Relaxed structures from a DFT study of S on Te's site at the Te core of the 30° Shockley partial in ZnTe (F-43m)

They can include metastable forms and reference structures, such as a clean host or a free molecule. Learned potentials proposed many of the starting structures, and made any amorphous part.

The defect in the dipole's cell (STe287Zn288), relaxed in r2SCAN:
576
Lattice="23.1802 -21.2111 1.0321 21.8721 21.2111 -1.1864 0 0 17.2967" pbc="T T T"
Te 11.876 10.105 -0.563
Zn 14.382 10.981 -0.451
Zn 29.396 11.093 -0.527
Te 29.409 13.716 -0.49
Te 16.907 6.547 -0.388
Zn 26.926 7.537 -0.411
Te 19.401 10.109 -0.381
Te 26.914 10.171 -0.431
Zn 21.898 11.01 -0.377
Te 14.412 13.653 -0.444
Te 21.919 13.66 -0.354
Zn 16.925 14.529 -0.367
Zn 24.419 14.565 -0.386
Zn 24.511 3.981 -0.263
Te 24.452 6.622 -0.348
Zn 19.401 7.45 -0.35
Te 24.464 17.208 -0.314
Zn 19.505 18.089 -0.268
Te 22.044 3.078 -0.238
Zn 22.223 0.437 -0.066
Zn 29.669 0.508 -0.069
Te 19.759 -0.457 -0.045
Te 27.24 -0.454 -0.049
Zn 14.525 0.249 0.019
Te 24.941 -3.977 0.126
Zn 19.895 -3.099 0.113
S 12.42 -0.64 0.092
Te 17.422 -3.981 0.176
Zn 27.432 -3.107 0.155
Te 30.057 -7.499 0.291
Te 32.581 -3.918 0.281
Te 15.006 -7.502 0.354
Zn 32.564 -6.616 0.377
Zn 12.482 -2.913 0.384
Zn 10.038 -6.588 0.593
Zn 35.12 -3.142 0.649
Te 10.037 -3.978 0.651
Te 40.163 -4.021 0.74
Zn 5.098 -3.09 0.808
Te 42.819 -0.462 0.898
Te 5.2 -0.444 0.916
Te 35.359 -0.45 0.942
Zn 2.752 0.456 1.021
Zn 40.361 0.453 0.954
Te 40.552 3.097 1.176
Zn 5.527 3.964 1.274
Zn 35.69 4.106 1.329
Te 35.675 6.715 1.403
Zn 33.169 0.736 1.544
Te 10.707 2.901 1.532
Zn 8.111 7.452 1.485
Te 33.18 3.294 1.597
Zn 30.651 7.595 1.609
Te 30.65 10.212 1.619
Zn 13.16 3.884 1.719
Te 13.147 6.556 1.672
Te 28.191 6.654 1.746
Te 15.646 10.107 1.72
Zn 25.651 11.045 1.738
Zn 28.157 14.588 1.685
Zn 28.223 4.024 1.823
Te 20.692 6.601 1.821
Zn 15.646 7.44 1.758
Zn 23.178 7.496 1.81
Te 23.161 10.14 1.783
Zn 18.147 10.993 1.775
Te 18.172 13.652 1.794
Te 25.662 13.682 1.765
Zn 20.677 14.545 1.812
Zn 11.254 0.204 1.875
Te 18.27 3.062 1.879
Te 25.78 3.088 1.908
Zn 20.751 3.952 1.904
Te 20.73 17.196 1.884
Zn 23.24 18.105 1.861
Te 16.01 -0.48 2.147
Te 23.501 -0.453 2.112
Te 30.969 -0.439 2.121
Zn 18.462 0.421 2.088
Zn 25.962 0.45 2.09
Te 26.161 -18.106 2.28
Zn 21.19 -17.21 2.308
Te 21.174 -3.977 2.283
Te 28.734 -3.972 2.344
Zn 23.655 -3.098 2.27
Te 21.252 -14.565 2.388
Te 28.757 -14.584 2.403
Zn 23.762 -13.682 2.372
Te 23.776 -11.03 2.398
Zn 26.283 -10.16 2.419
Zn 18.784 -10.135 2.433
Te 18.752 -7.5 2.414
Te 26.271 -7.501 2.386
Zn 21.24 -6.621 2.367
Zn 28.776 -6.643 2.438
Zn 16.165 -3.107 2.35
Zn 31.241 -3.12 2.392
Zn 16.308 -13.638 2.475
Te 31.302 -11.079 2.509
Te 16.287 -11.012 2.511
Zn 13.752 -6.629 2.527
Te 13.71 -4.013 2.476
Zn 33.808 -10.204 2.613
Te 33.822 -7.516 2.562
Zn 11.279 -10.133 2.677
Te 11.268 -7.517 2.725
Zn 36.341 -6.678 2.744
Te 36.392 -4.001 2.814
Te 6.309 -3.997 2.947
Zn 8.808 -3.092 2.851
Zn 38.93 -3.132 2.907
Te 8.896 -0.47 3.039
Te 39.091 -0.466 3.101
Zn 6.461 0.464 3.073
Zn 36.663 0.508 3.128
Zn 44.078 0.452 3.073
Te 1.485 -0.451 3.168
Te 6.785 3.095 3.438
Zn 39.355 4.02 3.352
Te 36.847 3.129 3.464
Zn 9.385 3.869 3.611
Zn 34.426 7.59 3.588
Te 9.359 6.553 3.659
Zn 31.883 4.136 3.779
Te 31.922 6.739 3.755
Zn 11.87 7.423 3.816
Te 11.88 10.109 3.763
Zn 29.389 11.077 3.796
Te 29.39 13.698 3.834
Te 14.506 3.041 3.937
Te 16.93 6.59 3.94
Zn 26.923 7.531 3.912
Te 19.409 10.127 3.943
Te 26.906 10.163 3.892
Zn 14.385 10.982 3.874
Zn 21.905 11.019 3.947
Te 14.413 13.654 3.88
Zn 24.421 14.569 3.937
Te 29.487 3.126 3.991
Zn 16.988 3.934 4.026
Te 24.449 6.62 3.975
Zn 19.422 7.474 3.977
Te 21.921 13.667 3.969
Zn 16.926 14.529 3.957
Te 24.46 17.21 4.007
Te 22.042 3.078 4.082
Zn 24.509 3.979 4.059
Zn 19.505 18.09 4.057
Te 12.36 -0.509 4.281
Te 19.758 -0.455 4.265
Te 27.238 -0.452 4.274
Zn 14.792 0.411 4.319
Zn 22.221 0.437 4.253
Zn 29.668 0.508 4.255
Zn 24.931 -17.218 4.449
Te 24.938 -3.975 4.45
Zn 19.904 -3.095 4.437
Te 22.407 -18.11 4.46
Te 24.999 -14.565 4.53
Te 22.502 -7.5 4.534
Zn 24.997 -6.628 4.536
Te 17.437 -3.99 4.506
Zn 27.43 -3.105 4.478
Te 17.52 -14.555 4.623
Zn 20.023 -13.67 4.559
Zn 27.521 -13.701 4.566
Te 20.025 -11.027 4.59
Te 27.539 -11.037 4.586
Zn 22.525 -10.148 4.56
Te 30.058 -7.508 4.616
Zn 17.492 -6.623 4.581
Te 32.581 -3.92 4.605
Zn 12.465 -3.111 4.641
Zn 30.058 -10.189 4.664
Zn 15.036 -10.134 4.687
Te 15.009 -7.511 4.681
Zn 32.564 -6.618 4.7
Te 12.537 -11.005 4.821
Zn 10.02 -6.639 4.91
Te 10.006 -4.03 4.981
Zn 35.12 -3.142 4.973
Te 40.164 -4.021 5.065
Zn 5.094 -3.091 5.127
Te 42.819 -0.462 5.224
Te 5.197 -0.445 5.228
Te 35.359 -0.45 5.267
Zn 2.75 0.456 5.337
Zn 40.361 0.454 5.28
Zn 10.05 0.292 5.372
Te 40.55 3.099 5.5
Zn 5.54 3.961 5.611
Zn 35.69 4.105 5.654
Te 35.675 6.714 5.728
Te 10.594 2.954 5.799
Zn 8.124 7.426 5.83
Zn 33.168 0.735 5.869
Te 33.18 3.293 5.922
Zn 30.651 7.594 5.934
Te 30.65 10.21 5.943
Te 13.127 6.514 5.999
Te 15.639 10.099 6.046
Zn 28.145 14.581 6.012
Zn 13.137 3.809 6.052
Zn 28.222 4.024 6.147
Te 20.7 6.606 6.147
Te 28.19 6.653 6.07
Zn 15.625 7.426 6.086
Zn 23.184 7.498 6.136
Te 23.162 10.141 6.107
Zn 18.142 10.99 6.101
Zn 25.65 11.041 6.063
Te 18.171 13.65 6.119
Te 25.653 13.676 6.09
Zn 20.677 14.545 6.137
Te 18.291 3.07 6.211
Te 25.779 3.088 6.232
Zn 20.767 3.959 6.233
Te 20.731 17.197 6.209
Zn 23.242 18.106 6.186
Te 23.497 -0.451 6.435
Te 30.968 -0.439 6.445
Zn 18.502 0.427 6.419
Zn 25.959 0.45 6.415
Te 16.055 -0.465 6.489
Te 26.168 -18.107 6.602
Zn 21.187 -17.209 6.631
Te 21.175 -3.975 6.611
Zn 23.656 -3.096 6.596
Te 21.25 -14.564 6.712
Te 28.762 -14.587 6.732
Zn 23.759 -13.68 6.695
Te 23.775 -11.028 6.722
Zn 26.281 -10.158 6.74
Te 18.751 -7.5 6.743
Te 26.269 -7.499 6.708
Zn 21.239 -6.619 6.693
Te 28.733 -3.97 6.666
Zn 16.156 -3.103 6.654
Zn 31.24 -3.12 6.715
Zn 16.308 -13.64 6.801
Te 31.306 -11.095 6.839
Te 16.288 -11.014 6.839
Zn 18.784 -10.136 6.76
Zn 13.753 -6.624 6.849
Zn 28.775 -6.64 6.758
Te 13.703 -4.01 6.808
Zn 33.806 -10.202 6.937
Te 33.822 -7.515 6.886
Zn 11.278 -10.131 7.003
Te 11.266 -7.516 7.053
Zn 36.341 -6.677 7.068
Te 36.392 -4 7.138
Zn 8.769 -3.062 7.148
Zn 38.93 -3.131 7.231
Te 6.288 -4.008 7.271
Te 39.092 -0.466 7.426
Zn 6.484 0.389 7.401
Zn 44.084 0.451 7.397
Te 8.881 -0.507 7.518
Te 1.492 -0.45 7.493
Zn 36.664 0.508 7.453
Zn 39.355 4.021 7.679
Te 6.764 3.053 7.776
Te 36.848 3.13 7.789
Zn 34.426 7.588 7.912
Zn 9.356 3.779 7.972
Te 9.363 6.502 8.007
Zn 31.882 4.135 8.103
Te 31.922 6.738 8.08
Zn 11.861 7.419 8.133
Te 11.877 10.106 8.084
Zn 29.389 11.077 8.121
Zn 26.925 7.531 8.238
Te 26.907 10.164 8.217
Zn 14.383 10.983 8.196
Te 14.413 13.655 8.204
Te 29.391 13.697 8.156
Te 14.494 3.01 8.266
Te 29.486 3.126 8.315
Zn 16.967 3.925 8.341
Te 16.928 6.585 8.26
Te 24.452 6.621 8.301
Zn 19.421 7.473 8.299
Te 19.409 10.126 8.267
Zn 21.905 11.019 8.272
Te 21.92 13.667 8.294
Zn 16.926 14.531 8.281
Zn 24.42 14.569 8.263
Te 24.46 17.21 8.335
Te 22.048 3.08 8.411
Zn 24.514 3.981 8.386
Zn 19.507 18.091 8.382
Te 12.339 -0.547 8.509
Te 19.769 -0.452 8.605
Te 27.235 -0.453 8.6
Zn 22.231 0.438 8.584
Zn 29.665 0.507 8.58
Zn 14.735 0.345 8.655
Te 22.407 -18.11 8.781
Zn 24.929 -17.217 8.767
Te 17.427 -3.98 8.826
Te 24.938 -3.975 8.775
Zn 19.899 -3.094 8.763
Zn 27.43 -3.106 8.804
Te 24.997 -14.564 8.851
Zn 20.024 -13.67 8.885
Zn 27.516 -13.695 8.885
Te 20.026 -11.027 8.917
Te 27.538 -11.032 8.907
Zn 22.525 -10.148 8.885
Te 22.501 -7.499 8.86
Te 30.057 -7.5 8.936
Zn 17.488 -6.615 8.906
Zn 24.998 -6.629 8.861
Te 32.581 -3.918 8.929
Te 17.519 -14.553 8.951
Zn 30.054 -10.177 8.977
Zn 15.036 -10.133 9.013
Te 15.006 -7.509 9.008
Zn 32.565 -6.616 9.024
Zn 12.473 -3.075 9.009
Te 12.537 -11.006 9.145
Zn 10.015 -6.621 9.238
Te 10 -4.018 9.291
Zn 35.121 -3.142 9.297
Te 40.165 -4.019 9.389
Zn 5.092 -3.088 9.457
Te 42.825 -0.461 9.55
Te 5.187 -0.441 9.576
Te 35.359 -0.449 9.59
Zn 40.366 0.453 9.604
Zn 2.741 0.456 9.674
Te 40.553 3.098 9.824
Zn 5.518 3.971 9.919
Zn 35.69 4.107 9.978
Te 35.675 6.716 10.053
Zn 8.107 7.462 10.124
Zn 33.168 0.736 10.194
Te 10.689 2.973 10.204
Te 33.18 3.294 10.246
Te 13.152 6.57 10.322
Zn 30.651 7.593 10.259
Te 30.649 10.209 10.268
Zn 28.155 14.588 10.334
Zn 13.17 3.896 10.367
Te 28.191 6.653 10.396
Zn 15.651 7.452 10.408
Te 15.649 10.118 10.37
Te 23.163 10.144 10.432
Zn 18.15 11 10.425
Zn 25.653 11.046 10.387
Te 18.175 13.658 10.444
Te 25.66 13.683 10.414
Te 18.284 3.071 10.531
Zn 28.222 4.023 10.473
Te 20.698 6.607 10.471
Zn 23.183 7.5 10.46
Zn 20.681 14.549 10.463
Te 20.733 17.2 10.535
Zn 23.244 18.108 10.514
Zn 11.174 0.304 10.637
Te 25.779 3.087 10.559
Zn 20.761 3.959 10.555
Zn 25.958 0.449 10.743
Te 16.053 -0.47 10.823
Te 23.496 -0.451 10.769
Te 30.968 -0.439 10.769
Zn 18.5 0.429 10.755
Te 26.155 -18.105 10.927
Te 21.172 -3.974 10.936
Zn 23.654 -3.096 10.921
Zn 21.191 -17.21 10.956
Te 21.253 -14.565 11.037
Te 28.755 -14.578 11.049
Zn 23.763 -13.682 11.02
Te 23.777 -11.03 11.046
Te 26.271 -7.501 11.033
Zn 21.237 -6.618 11.018
Te 28.734 -3.972 10.991
Zn 16.166 -3.104 10.993
Zn 31.24 -3.12 11.04
Zn 16.306 -13.633 11.128
Zn 26.284 -10.16 11.066
Zn 18.782 -10.133 11.084
Te 18.748 -7.497 11.067
Zn 28.777 -6.643 11.084
Te 13.714 -4.022 11.141
Te 31.302 -11.071 11.154
Te 16.284 -11.006 11.169
Te 33.823 -7.514 11.21
Zn 13.755 -6.637 11.186
Zn 33.809 -10.201 11.26
Zn 11.278 -10.135 11.327
Te 11.266 -7.52 11.372
Zn 36.342 -6.676 11.393
Te 36.393 -4 11.462
Zn 8.808 -3.096 11.496
Te 6.306 -3.995 11.594
Zn 38.931 -3.131 11.556
Te 8.865 -0.472 11.739
Te 39.092 -0.466 11.749
Zn 6.443 0.479 11.733
Zn 44.086 0.451 11.728
Te 1.495 -0.449 11.831
Zn 36.664 0.508 11.776
Zn 39.356 4.02 12.001
Te 6.775 3.11 12.085
Te 36.848 3.13 12.112
Zn 34.426 7.593 12.238
Zn 9.36 3.926 12.268
Te 9.351 6.593 12.313
Zn 31.883 4.138 12.428
Te 31.923 6.741 12.405
Te 11.881 10.117 12.413
Zn 29.389 11.079 12.445
Zn 11.873 7.432 12.465
Te 26.907 10.164 12.542
Zn 14.387 10.987 12.525
Te 14.415 13.658 12.53
Te 29.391 13.7 12.482
Te 14.505 3.05 12.586
Te 29.488 3.127 12.641
Te 16.931 6.594 12.588
Te 24.449 6.62 12.625
Zn 19.424 7.477 12.626
Zn 26.923 7.531 12.562
Te 19.411 10.129 12.592
Zn 21.908 11.021 12.597
Te 21.925 13.669 12.619
Zn 16.928 14.531 12.608
Zn 24.425 14.571 12.588
Te 22.041 3.078 12.736
Zn 16.988 3.939 12.671
Zn 24.508 3.979 12.71
Te 24.469 17.213 12.659
Zn 19.506 18.09 12.708
Te 19.75 -0.452 12.947
Te 27.239 -0.453 12.924
Zn 22.217 0.437 12.916
Zn 29.668 0.508 12.904
Te 12.362 -0.491 12.97
Zn 14.793 0.424 12.973
Te 22.409 -18.11 13.109
Zn 24.932 -17.218 13.099
Te 24.939 -3.976 13.098
Zn 19.901 -3.093 13.091
Zn 27.43 -3.106 13.127
Te 25 -14.565 13.179
Zn 20.024 -13.67 13.208
Zn 27.522 -13.7 13.216
Te 20.027 -11.027 13.239
Te 27.54 -11.036 13.235
Zn 22.526 -10.148 13.208
Te 22.503 -7.5 13.182
Zn 17.488 -6.618 13.234
Zn 24.999 -6.629 13.185
Te 17.432 -3.985 13.157
Te 17.521 -14.555 13.272
Zn 30.058 -10.187 13.312
Zn 15.032 -10.12 13.347
Te 30.059 -7.506 13.264
Zn 32.564 -6.617 13.348
Te 32.581 -3.919 13.253
Zn 12.454 -3.095 13.29
Te 15 -7.493 13.354
Te 12.537 -11.001 13.472
Zn 10.019 -6.636 13.556
Te 10.003 -4.026 13.629
Zn 35.12 -3.142 13.621
Te 40.165 -4.019 13.714
Zn 5.104 -3.086 13.779
Te 42.82 -0.462 13.875
Te 5.226 -0.44 13.907
Te 35.359 -0.449 13.914
Zn 40.362 0.454 13.928
Zn 2.771 0.455 14.003
Zn 10.06 0.316 14.05
Te 40.551 3.098 14.148
Zn 5.541 3.964 14.265
Zn 35.691 4.106 14.302
Te 10.577 2.978 14.434
Te 35.676 6.715 14.376
Zn 33.169 0.736 14.517
Zn 8.118 7.44 14.49
Te 33.18 3.294 14.57
Te 13.124 6.513 14.647
Zn 30.652 7.599 14.583
Te 30.652 10.216 14.592
Zn 13.122 3.808 14.699
Te 28.192 6.656 14.72
Zn 15.622 7.42 14.736
Te 15.639 10.094 14.696
Zn 25.652 11.044 14.713
Te 25.661 13.68 14.739
Zn 28.155 14.589 14.663
Zn 28.222 4.026 14.796
Te 20.695 6.601 14.796
Zn 23.18 7.497 14.786
Te 23.162 10.14 14.757
Zn 18.141 10.986 14.751
Te 18.171 13.648 14.769
Zn 20.677 14.543 14.787
Zn 23.245 18.104 14.836
Te 18.276 3.063 14.861
Te 25.78 3.088 14.882
Zn 20.756 3.953 14.884
Te 20.733 17.196 14.859
Te 23.501 -0.453 15.089
Te 30.97 -0.439 15.093
Zn 18.452 0.421 15.093
Zn 25.962 0.45 15.065
Zn 23.656 -3.098 15.245
Te 15.989 -0.465 15.176
Te 26.171 -18.105 15.254
Zn 21.189 -17.21 15.28
Zn 23.761 -13.681 15.343
Zn 21.241 -6.621 15.341
Te 21.175 -3.977 15.26
Te 28.734 -3.971 15.315
Zn 16.147 -3.1 15.301
Te 21.252 -14.565 15.36
Te 28.761 -14.584 15.384
Zn 16.309 -13.639 15.449
Te 23.776 -11.029 15.369
Zn 26.283 -10.159 15.389
Zn 18.785 -10.135 15.408
Te 18.752 -7.499 15.391
Te 26.271 -7.5 15.356
Zn 28.776 -6.641 15.407
Zn 31.241 -3.12 15.364
Te 31.304 -11.085 15.492
Te 16.289 -11.013 15.488
Te 33.821 -7.512 15.536
Zn 13.737 -6.573 15.519
Te 13.675 -3.948 15.486
Zn 33.806 -10.198 15.588
Zn 11.28 -10.122 15.653
Te 11.266 -7.505 15.702
Zn 36.341 -6.676 15.718
Te 36.392 -4 15.786
Zn 8.791 -3.043 15.809
Te 6.308 -3.998 15.921
Zn 38.93 -3.131 15.88
Zn 44.085 0.452 16.046
Te 1.493 -0.451 16.144
Te 39.09 -0.466 16.073
Zn 6.565 0.38 16.071
Zn 36.663 0.508 16.1
Te 8.979 -0.496 16.225
Zn 39.356 4.019 16.326
Te 6.776 3.052 16.426
Te 36.848 3.129 16.437
Zn 9.364 3.781 16.627
Zn 34.427 7.59 16.56
Te 9.365 6.502 16.66
Te 31.923 6.74 16.728
Zn 31.883 4.138 16.751
Zn 11.861 7.418 16.783
Te 14.436 2.939 16.912
Te 29.488 3.127 16.964
Zn 16.92 3.874 16.988
Te 22.408 -18.11 17.431
Zn 24.931 -17.218 17.418
Te 24.997 -14.565 17.502
Zn 20.025 -13.671 17.532
Zn 27.516 -13.696 17.539
Zn 22.527 -10.149 17.533
Te 22.504 -7.501 17.506
Zn 25 -6.63 17.509
Te 17.521 -14.556 17.596
Te 20.028 -11.029 17.563
Te 27.538 -11.033 17.558
Zn 30.053 -10.175 17.633
Zn 17.49 -6.613 17.553
Zn 15.035 -10.128 17.658
Te 12.538 -11.003 17.793
